Simulation summary

Calculations on a Rb_{i}⁰ center in cesium rubidium aluminum chloride (Cs2RbAlCl6) (Fm-3m) (30-atom cell, chemical potentials of the pure elements) with HSE06 yield an E_f of 1.39 eV. Calculations on a neutral Cu vacancy (site 5 of 5) in Pt2NiAgCu8 (P2/m) (24-atom cell, from the pure elements) with PBEsol yield an E_f of 1.57 eV. Calculations on a Cl_{i}⁰ center in potassium sodium manganese chloride (K2NaMnCl6) (I4/m) (30-atom cell, chemical potentials of the pure elements) with r2SCAN+rVV10 (remark: doubtful: it includes the strain energy of another functional's geometry) yield an E_f of 1.10 eV. Calculations on a Vac_{Ti}⁰ center in titanium vanadium oxide (TiVO4) (Pmc21) (24-atom cell, chemical potentials of the pure elements) with LDA (remark: doubtful: it includes the strain energy of another functional's geometry) yield an E_f of 8.96 eV. Calculations on a V_{Ga}⁰ center (12-fold site) in Rh-Ga compound Rh2Ga5 (P-1) (supercell size: 28 atoms, chemical potential limit: Rh-rich) with r²SCAN yield an E_f of 0.39 eV. Calculations on a V_{Ca}⁰ center (site 1 of 4) in Ca-Rh-Pt compound Ca6RhPt (Amm2) (24-atom cell, chemical potentials of the pure elements) with PET-OMAD-S (machine-learned potential) yield an E_f of 1.87 eV. With LDA, we obtain for a V_{La}⁰ center (12-fold site) in La-Zn-Al compound La2Zn2Al3 (P21/m) (28-atom cell, chemical potentials of the pure elements) (remark: doubtful: it includes the strain energy of another functional's geometry) an E_f of 4.03 eV. Calculations on a Si_{i}⁰ center in AlKO4Si (I-4) (28-atom cell, chemical potentials of the pure elements) with HSE06 (remark: doubtful: it includes the strain energy of another functional's geometry) yield an E_f of 4.71 eV. Calculations on a V_{F}⁰ center in rubidium iron gallium fluoride (RbFeGaF6) (P312) (27-atom cell, chemical potentials of the pure elements) with r²SCAN yield an E_f of 5.22 eV. With PBEsol, we obtain for a V_{Fe}⁰ center in Hf-Fe-Al compound HfFe4Al (F-43m) (24-atom cell, chemical potentials of the pure elements) an E_f of 2.30 eV. Calculations on a neutral Sb vacancy (site 2 of 6) in In3Ga4AsSb6 (P1) (28-atom cell, from the pure elements) with WC (remark: doubtful: it includes the strain energy of another functional's geometry) yield an E_f of 2.06 eV. With BEEF-vdW, we obtain for an Ag_{i}⁰ center in zirconium palladium silicide (ZrPdSi) (Pnma) (24-atom cell, chemical potentials of the pure elements) an E_f of 6.05 eV. With r²SCAN, we obtain for a V_{Cu}⁰ center in Hf-Rh-Cu compound Hf4RhCu (P4/mmm) (24-atom cell, chemical potentials of the pure elements) an E_f of 1.43 eV. Calculations on a V_{Ca}⁰ center in barium calcium gold antimonide (BaCaAu2Sb2) (P-3m1) (24-atom cell, chemical potentials of the pure elements) with PET-MAD-S 1.6 (machine-learned potential) yield an E_f of 3.62 eV. With HSE06, we obtain for a Sc_{Au}⁰ center (8-fold site) in Sc-Au-In compound Sc4Au3In (R-3m) (32-atom cell, chemical potentials of the pure elements) (remark: doubtful: it includes the strain energy of another functional's geometry) an E_f of 2.45 eV. Calculations on a S_{P}⁰ center in a sheet of CaPS3 (40-atom cell, chemical potentials of the pure elements) with HSE06 (remark: doubtful: it includes the strain energy of another functional's geometry) yield an E_f of 3.50 eV.